First-principles data

Calculations on a free-standing (111) slab of polar orthorhombic (Pca21) ZrO2 with 2 cation layers (top and bottom surfaces each with 4 adsorbed H2O per 46 Å² cell, polar direction c) with r2SCAN+rVV10 (remark: not checked against measurements; includes the effect of the field from its faces' net charge) yield an excess stress per face along the cell's 7.17 Å edge (positive if tensile) of -0.51 N/m, an excess stress per face perpendicular to the cell's 7.17 Å edge (positive if tensile) of 0.26 N/m and a magnitude of the shear excess stress per face along the cell's 7.17 Å edge of 0.32 N/m.